| crystal | symmetry | case | functional | remark | result |
|---|---|---|---|---|---|
| a free-standing (100) film of 5 cation layers cut from cubic (Fm-3m) HfO2 | - | bare, held to its symmetry | HSE06 on r2SCAN+rVV10 geometries | this method missed its lab check; keeps its phase only while its symmetry is held; the k-mesh can miss a band edge | ionisation energy (from the bulk band edge, mean of both faces) 8.81 eV |
| dissociation of star-shaped C4* into CCC* and C* on Si-terminated TaSi₂(101̄2) | - | star-C4: three bare carbon atoms around a fourth | harmonic transition-state theory on optB88-vdW//rev-vdW-DF2 | the same calculation in rev-vdW-DF2 missed its lab check on barriers; the surface itself rearranges; a lower minimum than the products' lies just after the saddle | log10 of the backward rate constant in s⁻¹ (300 °C, per site at unit coverages) 6.6 |
| the gas-phase dissociation InMe2(PH3)⁺ → InMe2⁺ + PH3 | - | - | ωB97M-V//ωB97X-D3(BJ) | not checked against measurements | dissociation energy at 0 K 0.78 eV |
| c-Si | - | Ge_{Si}-Siᵢ pair, charge +1, spin 1/2, about Cs symmetry, nucleus: Si with 4 Si at 2.35 to 2.37 Å, 4.48 Å from the atom with the most spin, mean of 2 alike | PBEsol on HSE06 geometries | this charge is never the stable one; the isotropic part lacks core polarization | isotropic ²⁹Si hyperfine coupling a -59.4 MHz; axial ²⁹Si hyperfine coupling b (A∥ = a + 2b) -1.65 MHz |
| O vacancy occupied by two H in amorphous In-Ga-Zn oxide with In:Ga:Zn = 5:1:3 | - | - | HSE06 (relaxed in HSE06) | a learned potential made the glass; not checked against measurements; a larger cell would probably lower r2SCAN's barrier at most sites | standard deviation over sites of the lowest single-hop barrier (charge 0, from two H on metals to one H on metal and a hydroxyl) 0.41 eV; standard deviation over sites of the lowest single-hop barrier (charge 0, from two H on metals to H2) 0.24 eV |
| gas-phase dissociation Zr(OEt)2⁻ → Zr(OEt)⁻ + OEt | - | - | ωB97M-V//ωB97X-D3(BJ) | not checked against measurements; a structure keeps a stray imaginary mode | dissociation energy at 0 K 5.12 eV |
| gas-phase reaction HfCpCl3 + SiH(OSiH3)3 → HfHCl3 + Si(OSiH3)3(cyclo[CHCHCHCHCH]) | - | second reactant: a molecular model of a hydride; surface modeled: silica | r2SCAN-D4//ωB97X-D3(BJ) | not checked against measurements | reaction enthalpy at 298 K 174.7 kJ/mol |
| SrHg₂In₂ | I4/mmm, No. 139 | crystal structure from r2SCAN | r2SCAN+SOC + Boltzmann transport with a constant relaxation time | the same calculation in r2SCAN missed its lab check on Hall coefficients for a constant mean free path; a component's sign depends on the scattering that is assumed | ordinary weak-field Hall coefficient at 295 K (negative if electron-like) (field along a) 0.905 ×10⁻¹⁰ m³/C; ordinary weak-field Hall coefficient at 295 K (negative if electron-like) (field along c) -1.55 ×10⁻¹⁰ m³/C; ordinary weak-field Hall coefficient at 295 K (negative if electron-like) (averaged over directions) 0.085 ×10⁻¹⁰ m³/C |